1. intermetallic ZrPd2Ag (I4/mmm, tetragonal): HISS average DOS within approximately ±0.2 eV of the Fermi level 0.328 states/eV per atom, mean carrier speed at the Fermi energy 6.300 10⁵ m/s
2. Sc2HfIr2 (P-3m1), +2.25% uniaxial strain along [11-20], other dimensions held: LAK average DOS within approximately ±0.2 eV of the Fermi level 0.592 states/eV per atom
3. RuTiCN (Amm2, orthorhombic): BEEF-vdW average DOS within approximately ±0.2 eV of the Fermi level 0.672 states/eV per atom
4. intermetallic Nb2Pd3 (Immm, orthorhombic): WC average DOS within approximately ±0.2 eV of the Fermi level 0.724 states/eV per atom
5. Ca2CuO3 (Immm), -3% uniaxial strain along [100]: mTASK average DOS within approximately ±0.2 eV of the Fermi level 0.106 states/eV per atom
6. intermetallic CuAl3 (P-3m1, trigonal): M06-SX average DOS within approximately ±0.2 eV of the Fermi level 0.262 states/eV per atom, mean carrier speed at the Fermi energy 12.39 10⁵ m/s
7. Zr3TaC2N2 (R-3m, rhombohedral), biaxial ε_∥ = -1.5%, (0001) plane: r²SCAN average DOS within approximately ±0.2 eV of the Fermi level 0.289 states/eV per atom, elastic strain energy 9.129 meV per atom, mean in-plane stress σ_∥ (positive = tensile) -8.281 GPa
8. TaNbSi3C5 (P3m1, trigonal), P = 3 GPa: r²SCAN (remark: doubtful: the average over energy may be far from the value at the Fermi level itself, and can even change the other way) average DOS within approximately ±0.2 eV of the Fermi level 0.315 states/eV per atom